Calculated properties

an O vacancy near the interface of amorphous La2O3 on amorphous HfO2, 4.1 Å into the amorphous HfO2 from interface 2, at a site bonded to 3 Hf
functional: HSE06
remark: one site in one model; a nearby site is lower; a lower state of another sort isn't counted; a lower structure may be missing; this method missed its lab check
trap energy ET − EV for the +2/+1 transition, with respect to the a-La2O3 valence band: 2.86 eV
energy from the +2/+1 transition level up to the amorphous La2O3 CBM: 1.87 eV
trap energy ET − EV for the +2/+1 transition, with respect to the a-HfO2 valence band: 3.60 eV
energy from the +2/+1 transition level up to the amorphous HfO2 CBM: 1.95 eV

monoclinic hafnium oxide, Zr-on-Hf substitution complexed with a H interstitial, charge 0, spin 1/2, about C1 symmetry, nucleus: Zr with 7 O at 2.14 to 2.25 Å and 1 H at 2.34 Å, part of the defect and with the most spin
functional: HSE06
remark: hardly checked against measurements for such a metal; this charge is never the stable one; much of the isotropic part may be the PAW potential's error; the isotropic part is numerically unsure by about 3 MHz; the orbital term is left out, and may be large; the isotropic part lacks core polarization
⁹¹Zr Fermi contact term A_iso: 83.1 MHz

3C-silicon carbide [F-43m, No. 216], Sc-on-Si substitution, spin-polarized, total moment 1 μB at charge state 0 and 0 μB at charge state -1
functional: DD-r²SCAN + one-dimensional multiphonon theory with HSE06 coupling
remark: other routes probably dominate; such values missed their lab check badly, and real capture can be far faster
direct multiphonon electron capture cross-section at 300 K, charge state 0: 9e-22 cm²

C on Si's site with added H near the interface of nitrided SiO2 on 4H-SiC(11-20), 2.3 Å into the 4H-SiC from interface 1
functional: HSE06
remark: one site in one model; the passivant doesn't stay bonded at the defect; this method missed its lab check
(+1/0) charge transition level above the VBM of 4H-SiC: 1.71 eV
(0/-1) charge transition level above the VBM of 4H-SiC: 2.53 eV

polar orthorhombic Hf0.5Zr0.5O2 (space group Pca2_1) with 6.25% of the cations replaced by Al and 6.25% by Ta, (001) epitaxial film, biaxial strain of 0%, alloy modelled by one Hf14Zr14Al2Ta2O64 SQS, spatially uniform switching by oxygen transit through the metal planes, via Pbcm
functional: r²SCAN+rVV10
volume per cation site at the transition state: 32.33 Å3
calculated VBM–CBM gap (at the transition state): 4.11 eV

NbCl4–Cl bond-breaking step NbCl5* → NbCl4* + Cl* on Si-terminated NbSi2(10-12) with 6.5 CH3 nm⁻² preadsorbed, surface cell area 1.53 nm²
functional: harmonic transition-state theory on r²SCAN+rVV10//rev-vdW-DF2
remark: the same calculation in rev-vdW-DF2 missed its lab check on clean surfaces' barriers; the surface itself rearranges; the layer rearranges into a higher form than its reference, and a lower one may exist; may include a further rebuilding of the surface; getting through the layer probably has a higher barrier; may be too fast, as any rise to the separated fragments isn't counted
log10 of the reactive sticking probability at 300 °C, assuming no blocking by the layer: -7.6

single Zr-for-Co substitution 0.9 Å under the mixed Co–Si termination of CoSi(100), structural relaxation displaces zirconium from the site
functional: RPBE on rescaled rev-vdW-DF2 geometries
remark: the same calculation in rev-vdW-DF2 missed its lab check on pure metals; run without spin, though it may be magnetic; a host atom moved far off its site
ΔE_seg (this site minus the equivalent site at 4.3 Å depth): -2.85 eV

α-cristobalite SiO2(101) with a single-silanol density of 4.9 nm⁻², reaction In-O-H* + Ti(OMe)4 → In-O-Ti(OMe)3* + MeOH (next cycle's ligand exchange; following O-H* + InMe3 → O-InMe2* + CH4 and then O-InMe2* + H2O → O-InMe(OH)* + CH4 and then O-InMe(OH)* + H2O → O-In(OH)2* + CH4; the grafted In is bonded to one O and one OH of the surface), 1.63 nm² supercell
functional: HSE06-D3(BJ)//r²SCAN+rVV10
remark: r2SCAN+rVV10 missed its lab check on barriers; the starting surface has a lower form
Ea (from the adsorbed state): 1.01 eV
saddle-point energy relative to the reactant asymptote: -0.99 eV
Ea,rev (from adsorbed products): 0.55 eV
overall Ea (max. rise from any state to a later state, incl. desorption): 1.53 eV

bare Ru(0001) surface, C atom (bonded to N and 3 C; one of 2 alike) of intact adsorbed W(NtBu)2(NMe2)2, adsorbed at an areal density of 0.63/nm²
functional: r²SCAN on r²SCAN+rVV10 geometries
remark: partly dissociated, with a bond stretched by over 18%; at best metastable, as a reacted form is lower
C Bader charge (ground state): 0.38 e
Bader charge of C with the core hole (hole charge included): -0.69 e
increase in the adsorbate's Bader electron population with the core hole (an overestimate of the charge transfer): 0.66
spread of the C 1s initial-state shifts across like atoms (highest minus lowest): 0.34 eV

reactant complex (RC) for the addition reaction WOF4 + HF → W(OH)F5 in the gas phase, S = 0
functional: r²SCAN-D4//ωB97X-D3(BJ)
remark: not checked against measurements
enthalpy relative to the separated reactants at 298 K: -40.4 kJ mol⁻¹

reaction Sc(Me-amd)Cp2* → Sc(Me-amd)(Cp)* + (Cp)* on Al/Sc-terminated Al3Sc(111) precovered with 6.9 CH3 per nm², 2.03 nm² cell, Me-amd: N,N'-dimethylacetamidinate
functional: RPBE//rev-vdW-DF2
remark: only an estimate, as no saddle converged
ETS relative to the gas-phase reactant: 3.54 eV

hydrogen-terminated silicon (111) with one Si-H bond per top-layer atom, etch step (*Si)GeBr3 + Br2(g) → *SiBr + GeBr4(g) (Br2 breaking the last Ge-Si back bond), 1.15 nm² surface cell
functional: r²SCAN+rVV10
Δμ⊥ per cell (outward positive, post-step minus pre-step surface, any gas product gone): 0.26 e Å